| Formula | Space group | Case | Method | Remark | Result |
|---|---|---|---|---|---|
| ZrTaIr6 | P4/mmm | - | DFT-PBEsol | without LO-TO splitting | highest phonon wavenumber at q = 0 (without LO–TO splitting) 224 1/cm |
| MnAlSn | Pnma | +0.8% biaxial strain in the (001) plane | DFT-HSE06 | without LO-TO splitting | highest phonon wavenumber at q = 0 (without LO–TO splitting) 395 1/cm |
| HfMo2Si6 | C222 | - | DFT-HSE06 | - | average volume per atom 14.1 Å^3/atom |
| nickel monogermanide | P63/mmc | - | DFT-r2SCAN | - | frequency of the lowest Γ-point optical mode (negative values denote imaginary frequencies) 168.8 1/cm |
| tetragonal calcium dichloride | - | - | DFT-r2SCAN | - | total energy with respect to the Pnnm structure 0.930 meV atom⁻¹ |
| Ga4AlN2As3 | R3m | - | DFT-r2SCAN | - | density of states N(E) averaged over approximately EF ± 0.2 eV 0.080 states/eV per atom |
| La3AlO | P4/mmm | - | SCAN+rVV10 | - | density of states N(E) averaged over approximately EF ± 0.2 eV 0.859 states/eV per atom |
| Sb3GaS4Te2 | Cm | - | DFT-r2SCAN | - | calculated E_gap 0.00 eV |
| TaW2MoSi8 | Cmmm | - | DFT-PBEsol | without LO-TO splitting | highest phonon wavenumber at q = 0 (without LO–TO splitting) 429 1/cm |
| Ba2N2I | C2/c | on the lattice of Ba2N2Br | DFT-PBEsol | - | calculated E_gap 0.00 eV |
| Ag2Au2Sn | Cm | - | r2SCAN+rVV10 | doubtful: it includes the strain energy of another functional's geometry | energy of mixing ΔE_mix (reference states: Ag4Sn and Au4Sn, both in space group I4/m) -45.65 meV atom⁻¹ |
| A15 V3Si | Pm-3n | +1.6% uniaxial strain along [111], other dimensions held | MACE-MPA-0 (machine-learned potential) | - | E(ε) − E(0) 2.491 meV atom⁻¹; applied uniaxial stress (σ > 0 for tension) 3.809 GPa |